Calculated properties

An F atom (in F2N; bonded to N; one of 2 alike) of reacted NF3 (split into F2N (on Ge) and F (on Ge)) on H–Ge(100)(2×1) with one Ge–H bond per dimer atom (adsorbate coverage of 0.78 per nm²) was studied in r2SCAN+rVV10 (remark: other products may be lower), where its F-N bond distance equals 1.43 Å and its height relative to the topmost heavy atom of the surface before adsorption equals 2.3 Å.